Calculated properties

When the (1 1 0) monoclinic InAgTeSe surface [Cc, #9] (outermost layer Te, subsurface In, from the bulk band edges) is calculated with DFT-HSE06, the electron affinity (EA) is 4.73 eV.
We ran DFT-r2SCAN on a random solid solution of Ti₀.₅Mn₀.₅B₂ [P6/mmm, #191] and found that its mean nearest-neighbour Ti–B distance is 2.35 angstrom and its mean nearest-neighbour Mn–B distance is 2.35 angstrom.
We ran DFT-r2SCAN on the (001) surface of Y2Ni2Au [Cmmm] (ending in 2 Y over Ni2Au and, on the other side, ending in Ni2Au over 2 Y) and found that its mean surface energy γ is 1.52 J m-2 and its mean tensile surface stress averaged over in-plane directions is 0.9 N/m.
We ran DFT-r2SCAN on the (1 1 1) Heusler InZrNi₂ surface (outermost layer a half-occupied layer of In, subsurface Ni) and found that its Δz of surface In (positive away from the slab center) is -0.08 angstrom.